With Stillinger-Weber (force field), we obtain for SSeZn2 (No. 156) (P3m1-ordered, unlike-pair fraction 25%) a total energy with respect to the P3m1 configuration with 38% unlike-atom pairs of -1.093 meV atom⁻¹.

Calculations on CdHgTe2 (No. 156) (P3m1-ordered, unlike-pair fraction 25%) with PET-MAD-S 1.6 (machine-learned potential) yield a total energy with respect to the P3m1 configuration with 38% unlike-atom pairs of -0.336 meV atom⁻¹.

With r²SCAN, we obtain for Al5Ga3N8 (No. 156) (P3m1-ordered, unlike-pair fraction 25%) (remark: doubtful: it includes the strain energy of another functional's geometry) a total energy with respect to the P3m1 configuration with 38% unlike-atom pairs of -0.530 meV atom⁻¹.

With PBEsol, we obtain for Mg3O8Zn5 (No. 156) (P3m1-ordered, unlike-pair fraction 25%) a total energy with respect to the P3m1 configuration with 38% unlike-atom pairs of 1.701 meV atom⁻¹.